amorphous SiO2 film on a monolayer of MoS2, S atom (bonded to 3 Mo at 2.36 to 2.37 Å; 0.7 Å from the defect's centre; 1.7 Å into the monolayer MoS2 from the interface) at an S vacancy (charge -1; spin moment 1 μB; 1.5 Å into the monolayer MoS2 from the interface) in a stack
functional: PBEsol ΔSCF on HSE06+D3(BJ) geometries
remark: atoms' shifts narrowly missed their lab check; one small model of the interface; includes a wider rearrangement of the stack; atoms move off their sites
S 2p ΔBE, initial-state part (with defect minus without, same atom): -0.48 eV
S 2p chemical shift due to final-state effects, relative to the same atom in the defect-free system: 0.11 eV